At the r2SCAN level, Ni3Ir2Pt2 [No. 12] shows a bulk resistivity times mean free path along the axis where the product is largest of 9.29 ×10⁻¹⁶ Ω m² and a current spin polarisation P of -7 %. According to r2SCAN+rVV10, PtF6 [No. 62] has a bulk resistivity times mean free path along the axis where the product is largest of 58.4 ×10⁻¹⁶ Ω m² and a current spin polarisation P of -100 %. According to r2SCAN, Ba2CaMg [No. 99] has a bulk resistivity times mean free path along the axis where the product is largest of 78.2 ×10⁻¹⁶ Ω m² and a current spin polarisation P of 19 %. According to r2SCAN, YNb6Sn6 [No. 191] has a bulk resistivity times mean free path along the axis where the product is largest of 66.0 ×10⁻¹⁶ Ω m². At the r2SCAN level, SrMgZn2In [No. 44] shows a bulk resistivity times mean free path along the axis where the product is largest of 14.8 ×10⁻¹⁶ Ω m². According to r2SCAN+rVV10, Y5Si2Sb2 [No. 64] has a bulk resistivity times mean free path along the axis where the product is largest of 46.5 ×10⁻¹⁶ Ω m². At the r2SCAN level, Zr2AsN [P63/mmc] shows a bulk resistivity times mean free path along the axis where the product is largest of 42.7 ×10⁻¹⁶ Ω m². At the r2SCAN level, TiMn2Rh3 [No. 65] shows a bulk resistivity times mean free path along the axis where the product is largest of 31.6 ×10⁻¹⁶ Ω m² and a current spin polarisation P of -8 %.